Co13Ga3 (Amm2) by r²SCAN -> E_f -0.02 eV/atom